Simulation summary

Calculations on La3PdN (Pnma) with r2SCAN yield an energy width ΔE of the hyperbolic window of 0.00 eV and a mean imaginary part of the interband dielectric function from 800 to 2500 nm of 31. With r2SCAN, we obtain for MgHf2Ga9 (P4/mmm, #123) an energy width ΔE of the hyperbolic window of 0.00 eV and a mean imaginary part of the interband dielectric function from 800 to 2500 nm of 59. Calculations on Sr2Ag6InGa (C2/m, #12) with r2SCAN yield an energy width ΔE of the hyperbolic window of 0.00 eV and a mean imaginary part of the interband dielectric function from 800 to 2500 nm of 48. With r2SCAN, we obtain for Sc3IrPd2Al3 (P-62m, #189) an energy width ΔE of the hyperbolic window of 0.00 eV and a mean imaginary part of the interband dielectric function from 800 to 2500 nm of 42. Calculations on Ca3Pd2In9 (Immm, #71) with r2SCAN yield an energy width ΔE of the hyperbolic window of 0.00 eV and a mean imaginary part of the interband dielectric function from 800 to 2500 nm of 40. Calculations on Ca2Ag4GaAl3 (P-4m2, #115) with r2SCAN yield an energy width ΔE of the hyperbolic window of 0.00 eV and a mean imaginary part of the interband dielectric function from 800 to 2500 nm of 33. With r2SCAN, we obtain for Ba4Ag3 (R-3m, #166) an energy width ΔE of the hyperbolic window of 0.00 eV and a mean imaginary part of the interband dielectric function from 800 to 2500 nm of 24. Calculations on YCo2SiB (I4mm, #107) with r2SCAN yield an energy width ΔE of the hyperbolic window of 0.00 eV and a mean imaginary part of the interband dielectric function from 800 to 2500 nm of 22.